Relaxed structures from a DFT study of an adlayer of CHC on Si-terminated TaSi2(10-12)

They can include metastable forms and reference structures, such as a clean host or a free molecule. Learned potentials proposed many of the starting structures, and made any amorphous part.

A slab (Si60Ta27), relaxed in rev-vdW-DF2 with the first 45 atoms held:
87
Lattice="14.3049 0 0 -4.6427 10.6756 0 0 0 25" pbc="T T F"
Si 10.787 1.638 6
Si 6.519 2.264 6.038
Si -0.298 5.197 6
Si 9.74 5.822 6.038
Si 2.923 8.755 6
Si -1.344 9.381 6.038
Si 13.721 0.529 6.488
Si 2.636 4.087 6.488
Si 5.857 7.646 6.488
Ta 8.317 0.564 6.88
Si 4.068 1.101 6.86
Ta 11.538 4.123 6.88
Si 7.289 4.66 6.86
Ta 0.454 7.681 6.88
Si 10.509 8.218 6.86
Ta 0.257 3.004 7.31
Ta 3.478 6.563 7.31
Ta 6.698 10.121 7.31
Ta 1.67 0.107 7.74
Ta 4.891 3.665 7.74
Ta 8.112 7.224 7.74
Si 9.069 3.049 7.759
Si -2.015 6.607 7.759
Si 1.205 10.166 7.759
Si 12.182 1.921 8.132
Si 1.098 5.48 8.132
Si 4.319 9.038 8.132
Si 6.761 2.045 8.581
Si 2.493 2.671 8.62
Si 9.981 5.604 8.581
Si 5.714 6.229 8.62
Si -1.103 9.162 8.581
Si 8.935 9.788 8.62
Si 9.695 0.936 9.069
Si -1.389 4.494 9.069
Si 1.831 8.053 9.069
Si 0.042 1.508 9.442
Si 3.263 5.067 9.442
Si 6.483 8.625 9.442
Ta 4.291 0.971 9.461
Ta 7.512 4.53 9.461
Ta 10.733 8.088 9.461
Ta 10.536 3.411 9.891
Ta -0.548 6.97 9.891
Ta 2.672 10.528 9.891
Ta 11.949 0.515 10.301
Si 5.047 3.442 10.312
Ta 0.865 4.073 10.301
Si 8.267 7.001 10.312
Ta 4.086 7.632 10.301
Si -2.816 10.559 10.312
Si 8.179 2.325 10.697
Si 11.4 5.884 10.697
Si 0.316 9.442 10.697
Si 12.778 3.083 11.173
Si 1.694 6.643 11.174
Si 4.914 10.201 11.174
Si 2.701 2.458 11.259
Si 5.921 6.018 11.26
Si 9.142 9.576 11.26
Si 5.649 1.359 11.712
Si 8.87 4.918 11.713
Si -2.214 8.476 11.713
Ta 0.287 1.411 12.024
Ta 3.508 4.969 12.023
Ta 6.728 8.527 12.023
Si 10.403 1.926 12.211
Si -0.681 5.485 12.209
Si 2.54 9.042 12.21
Ta 3.325 0.229 12.387
Ta 6.545 3.788 12.387
Ta 9.766 7.347 12.387
Ta 7.913 0.915 12.84
Ta 11.134 4.474 12.839
Ta 0.05 8.031 12.839
Si 12.209 0.266 12.941
Si 1.126 3.823 12.942
Si 4.347 7.381 12.942
Si 4.157 2.668 13.238
Si 7.378 6.226 13.238
Si -3.706 9.784 13.238
Si 12.765 2.646 13.575
Si 8.866 3.315 13.62
Si 1.68 6.202 13.577
Si -2.218 6.873 13.62
Si 4.899 9.761 13.575
Si 1.003 10.431 13.62
